Calculated properties

Crystal, Space group, Case, Theory, Result
LaScRhSi2, I-4m2, "Al_Si defect, 1 in 10", r²SCAN, c 11.23 angstrom; mean distance between the dopant and its 5 nearest neighbours 2.635 angstrom; volume change per atom 0.927 %
CoRh3Cu4Al8, Imm2, -, r²SCAN, average DOS within approximately ±0.4 eV of the Fermi level 0.121 states/eV per atom; RhCuAl2–CoCuAl2 mixing energy (Cmme endmembers as reference) 4.652 meV/atom
Zr2PtGe, P2_1/m, "(010) slab, 7.8 Å film", LDA, E_vac − EF 3.8 eV
B4 MgSe, -, "Sb_Se defect, 1 in 24", PET-OMat-S (machine-learned potential), substitution energy E_sub 3.0 eV